Within r2SCAN+rVV10, GeTa$_2$Te$_6$ [P$\bar{1}$] is found to have a density of 7.62 g/cm³, an energy above competing phases of 38 meV/atom, a cohesive energy of 4.27 eV/atom and a states at Fermi level of 0.07 per eV per atom. Within r²SCAN, Mn$_2$GaSb [P4/nmm] is found to have a density of 5.73 g/cm³, an energy above competing phases of 187 meV/atom, a cohesive energy of 3.01 eV/atom and a states at Fermi level of 0.18 per eV per atom. spinel zinc cobaltite was studied in r2SCAN+U, where its volume equals 9.4 Å³/atom. a Cu$_3$Co$_3$Se$_8$(01$\bar{1}$5) slab [R$\bar{3}$m] (treated as non-magnetic) was studied in r²SCAN, where its surface energy equals 0.60 J/m2. Rh2VIn [Fm-3m] was studied in r²SCAN, where its formation energy equals -0.41 eV/atom. LaTa$_2$NbN$_6$ [C2/m] was studied in r²SCAN, where its formation energy equals -1.21 eV/atom. Ag2S [Cmcm] was studied in r2SCAN+rVV10, where its calculated least direct gap equals 1.43 eV. When Ag2S (low-temperature monoclinic, P21/c) is measured, the band gap is 1.0 eV (298 K). Within r²SCAN, Ni$_4$Pd$_4$Cu [I4mm] (remark: the magnetic order is undecided) is found to have a magnetic moment of 0.47 μB/atom. CsFeO2 [Pnma] was studied in r2SCAN+U, where its lead of parallel spins over the best other order equals -360 meV per magnetic atom. Ru2P2S [P-3m1] was studied in r2SCAN+rVV10, where its volume equals 15.1 Å³/atom. NaSbO3 [I41] was studied in r²SCAN, where its magnetic moment equals 0.00 μB/atom. Within r2SCAN+rVV10, the (001) tetragonal SnCaN2 surface [I-42d] is found to have a surface energy of 1.43 J/m2.